Calculated properties

a model fitted to full electron-phonon transport (PBEsol, on bands fitted to HSE06's) predicts that Cd3(BO3)2 [Pnnm] (carriers: electrons) has a highest direction-averaged electron power factor (PF), modelled by a fit to full matrix elements of 2.2 μW/(cm K²). a model fitted to full electron-phonon transport (PBEsol, on bands fitted to HSE06's, with spin-orbit coupling) gives molybdenum diselenide (MoSe₂) [R3m, #160] (carriers: electrons) (remark: not converged) a highest direction-averaged electron power factor (PF), modelled by a fit to full matrix elements of 43 μW/(cm K²). a model fitted to full electron-phonon transport (PBEsol, on bands fitted to HSE06's) gives Si₃P₄ [I4̄2m, #121] (carriers: electrons) a highest direction-averaged electron power factor (PF), modelled by a fit to full matrix elements of 21 μW/(cm K²).